Simulation summary

With PBE+D3(BJ), we obtain for HfSSe in P21/m (+1.6% uniaxial strain along [001], other dimensions held) a mean distance to the nearest neighbour of 2.580 Å, a shortest distance from Hf to its first shell of neighbours of 2.533 Å and a longest distance from Hf to its first shell of neighbours of 2.676 Å. Calculations on HfW2TiO8 in Cmm2 with revPBE yield a volume of 11.8 Å³/atom. Calculations on CePbSc2O6 in #155 with DFT-PBE yield a hole mass (harmonic mean over directions) of 2.962 m_e. With PET-MAD-S 1.6 (machine-learned potential), we obtain for TaP in #109 a shear modulus (Hill average) of 97.94 GPa, a Young's modulus (Hill average) of 246.4 GPa, an elastic constant C11 of 298.8 GPa, an elastic constant C12 of 130.2 GPa, an elastic constant C13 of 110.3 GPa and an elastic constant C33 of 239.7 GPa.